Calculated properties

Within rVV10, PtS₃SeW (Cm) is found to have a ΔH_f of -0.34 eV/atom.
Within PET-MAD-S 1.6 (machine-learned potential), Se₂SnTe₂Zn₂ (P2) is found to have a ΔH_f of -0.51 eV/atom.
Within TM, V2Ir3Ga (P4/mmm) is found to have a ΔH_f of -0.51 eV/atom.
Within rVV10, ordered ZrS₀.₅Se₁.₅ (P1̄) is found to have a ΔH_f of -1.40 eV/atom.
Within PBEsol, AlCuHfIr (F4̄3m) is found to have a ΔH_f of -0.64 eV/atom.
Within LDA, Al3GaTe2SeS (Cm) is found to have a ΔH_f of -0.56 eV/atom.
Au₃NbS₃Te (R3m) was studied in PET-OMat-S+D3(BJ) (machine-learned potential), where its ΔH_f equals -0.28 eV/atom.
AsPtRh (F4̄3m) was studied in r2SCAN, where its ΔH_f equals -0.34 eV/atom.
B₄NbZr (Pmmm) (superlattice with 1/1 periodicity) was studied in PBEsol, where its ΔH_f equals -0.93 eV/atom.
Within SCAN, Ir₃Zn (P4/mmm) (remark: doubtful: it includes the strain energy of another functional's geometry) is found to have a ΔH_f of -0.06 eV/atom.
zinc zirconate (Pnma) was studied in optB88-vdW (remark: doubtful: it includes the strain energy of another functional's geometry), where its ΔH_f equals -2.96 eV/atom.
As₃In₈P₄Sb (P3m1) was studied in r2SCAN, where its ΔH_f equals -0.33 eV/atom.
Within RPA@r2SCAN, yttrium disilicide (I4/mmm) (remark: doubtful: it includes the strain energy of another functional's geometry) is found to have a ΔH_f of -0.21 eV/atom.
Y₄Zr (I4/m) was studied in r2SCAN, where its ΔH_f equals 0.11 eV/atom.
Within PBEsol, NbPd₆Sb (P4/mmm) is found to have a ΔH_f of -0.40 eV/atom.
Zr4Cd (I4/mmm) was studied in r2SCAN+SOC, where its ΔH_f equals -0.06 eV/atom.